Simulation summary

According to PBEsol+DMFT, rhombohedral Sn2ZnCoO6 [R3] has a calculated VBM–CBM gap of 2.46 eV.
According to PBEsol, tetragonal CuPt [P4/nmm] has a formation energy of -0.09 eV atom⁻¹.